Computed values

transition-state theory on optB88-vdW//r2SCAN+rVV10 (no better than guessing on published processes) gives the initial uptake of MoOCl4 after the inhibitor bis(dimethylamino)dimethylsilane (100 Pa; a full layer wherever it stays) on pristine W(110) compared to a-SiO2 with a surface OH density of 4.1 per nm² (precursor at 10 Pa) (remark: r2SCAN+rVV10 missed its lab check on sticking probabilities; first steps on ideal surfaces, not a film's selectivity; one patch of a glass that a learned potential made; the slab has a lower form; this approach missed its lab check on selectivity; uptake on W(110) is rough) a log10 of the uptake rate on W(110) over that on SiO2 (250 °C) of 7.9.